Computed values

compound & space group & functional & remark & ΔH_mix relative to In2Ga4Te3S3 (Cm) and Al2Ga4Te3S3 (Cm) [meV/atom] \\
\hline
AlInGa4Te3S3 & Cm & PBEsol+D3 & doubtful: it includes the strain energy of another functional's geometry & -15.94 \\